DFT results

cyclo[CH(CH3)CH2N(CH3)2SiHO](ads) on Ni(111) / rev-vdW-DF2 / internal C-O bond length of the adsorbate: 1.42 Å / internal Si-O bond length of the adsorbate: 1.68 Å